Within BLYP, ordered ZnS0.25Te0.75 (R3m) (remark: doubtful: it includes the strain energy of another functional's geometry) is found to have an E_form of -0.6 eV atom⁻¹. Within PET-OMat-S (machine-learned potential), ZnAlPS (R3m) is found to have an E_form of -0.7 eV atom⁻¹. Within DFT-r2SCAN, SnInCa2 (P4/mmm) is found to have an E_form of -0.6 eV atom⁻¹. AlGaO3 (Cm) was studied in SevenNet-0 (machine-learned potential), where its E_form equals -2.4 eV atom⁻¹. Within SevenNet-0 (machine-learned potential), Zn2MgSbAs (C2/m) is found to have an E_form of -0.2 eV atom⁻¹. Al4Co3Ir (P4/mmm) was studied in PET-OMat-S (machine-learned potential), where its E_form equals -0.7 eV atom⁻¹. Within r²SCAN+rVV10, PtSnHfSe6 (R3) is found to have an E_form of -0.7 eV atom⁻¹. Hg3STe2 (P63mc) was studied in PET-OMAD-S (machine-learned potential), where its E_form equals -0.1 eV atom⁻¹. SnV4N2Se (P-6m2) was studied in DFT-PBEsol, where its E_form equals -0.8 eV atom⁻¹. Within GAM, Zn2La2AsSbO2 (P4mm) is found to have an E_form of -1.5 eV atom⁻¹. Within SevenNet-0 (machine-learned potential), ordered ScSb0.2As0.8 (Immm) is found to have an E_form of -1.3 eV atom⁻¹. Ge5SSe3Te (R3m) was studied in DFT-HSE06, where its E_form equals -0.1 eV atom⁻¹. Cr7Mo (I4/mmm) was studied in DFT-PBEsol, where its E_form equals 0.0 eV atom⁻¹. GaIn3SbAs3 (Amm2) was studied in r²SCAN+rVV10, where its E_form equals -0.3 eV atom⁻¹. Within rev-vdW-DF2, Pb3ZnSn2Te6 (Amm2) is found to have an E_form of -0.3 eV atom⁻¹. AlIn3Sb2As2 (R3m) was studied in DFT (LDA) (remark: doubtful: it includes the strain energy of another functional's geometry), where its E_form equals -0.2 eV atom⁻¹. Within revTPSS, OsMgO4 (Pnc2) (remark: doubtful: it includes the strain energy of another functional's geometry) is found to have an E_form of -1.4 eV atom⁻¹. HfZr2S3Te3 (Cm) was studied in r²SCAN+rVV10+SOC (remark: doubtful: it includes the strain energy of another functional's geometry), where its E_form equals -1.4 eV atom⁻¹. Within DFT-PBEsol, Cu4CaAs2 (R-3m) is found to have an E_form of -0.4 eV atom⁻¹. Within DFT-HSE06, Cs2FBr (R-3m) is found to have an E_form of -2.3 eV atom⁻¹. Within GAM, GaCsH4 (F-43m) is found to have an E_form of -0.1 eV atom⁻¹. Within r²SCAN+SOC, Ti2WMoSi2Ge6 (C2) is found to have an E_form of -0.2 eV atom⁻¹. NiSiP (F-43m) was studied in r²SCAN+rVV10, where its E_form equals -0.1 eV atom⁻¹. BaKSeBr (P4/mmm) was studied in DFT-r2SCAN, where its E_form equals -2.2 eV atom⁻¹.